Simulation summary

| Crystal | Space group | Case | Method | Remark | Result |
|---|---|---|---|---|---|
| cubic Rh1 Sc1 Zn4 | No. 216 | - | TASK | - | calculated widest gap near the Fermi level 0.549 eV; calculated gap between filled and empty levels 0.549 eV |
| orthorhombic Ca3 Mg1 O4 | No. 47 | lithium dopant on a magnesium site (LiMg), 1 in 4 | HISS | - | calculated widest gap near the Fermi level 5.880 eV; calculated gap between filled and empty levels 0.369 eV; largest spin moment on one atom 0.440 μB |
| monoclinic F5 In1 Mg1 | No. 15 | lead dopant on an indium site (PbIn), 1 in 4 | DD-r2SCANH | - | calculated gap between filled and empty levels 4.303 eV; net spin moment of the cell 1 μB; largest spin moment on one atom 0.284 μB |
| W2Co3Pt4 | C2/m | (100) surface, 12.1 Å film | DFT (PBEsol) | - | work function 4.38 eV |
| RuIrCo3 | Imm2 | (010) surface, 7.1 Å film | BEEF-vdW | - | calculated band gap 0.00 eV |
| (100) orthorhombic Ga1 N1 O2 Zn2 surface | No. 36 | 9.6 Å film | DFT (r2SCAN) | - | electron affinity 3.85 eV |
| tetragonal Cu1 Ni1 Si2 Zr1 | No. 119 | - | DFT (LDA) | doubtful: it includes the strain energy of another functional's geometry | formation energy -0.75 eV per atom |
| Ca4GeSe5 | I4 | - | PET-OMAD-S (machine-learned potential) | - | formation energy -1.67 eV per atom |